Computed values

Q: What does rev-vdW-DF2 on r2SCAN+rVV10 geometries give for one He atom in a-In2O3 (at the minimum-energy site of one simulation cell, centre 2.28 Å from the closest atom of the guest-free glass, closest contact He···In = 2.36 Å) (remark: not checked against measurements; a learned potential made the glass)?
A: The solution energy E_sol (gas-phase reference, negative = bound) is 0.54 eV.

Task: estimate the r2SCAN result for H_i at the 30° Sb-core Shockley partial in gallium antimonide in F-43m (Burgers vector 1/6⟨112⟩, line along ⟨110⟩, glide plane (111), core structure: glide set, with its core atoms paired along the line, one defect per 17.3 Å of line).
Answer: nearest-neighbour distance of H in the bulk, charge state +1 1.77 Å and q_Löwdin(H), bulk, defect charge +1 -0.09 e

Task: estimate the PBEsol on r2SCAN+rVV10 geometries result for a free-standing (010) slab of polar orthorhombic (Pca21) Hf0.5Zr0.5O2 with 6 cation layers ([001] polar axis, layer-by-layer Hf/Zr ordering, biaxial strain ε = -1.5%, adsorbate-free) (remark: not checked against measurements; it may have no barrier to the lower form; only metastable).
Answer: surface energy σ (mean of both faces, relative to the equally strained crystal) 1.88 J/m^2, energy relative to the unstrained bulk monoclinic (P21/c) phase 575.0 meV per cation and abs. face-to-face vacuum-level offset 0.00 eV

Q: What does LAK on r2SCAN geometries give for an O atom (bonded to 1 In, 1 Ga and 2 Zn; 3.69 Å from the defect) at interstitial H (charge +1; as a hydroxyl; nearest metals Ga at 2.5 Å, Ga at 2.5 Å, In at 2.8 Å, In at 2.8 Å and Ga at 3.2 Å) in amorphous InGaZnO4 (remark: such values missed their lab check; a learned potential made the glass; includes a lasting rearrangement of the glass)?
A: The nuclear quadrupole coupling constant C_Q of ¹⁷O is 1.93 MHz.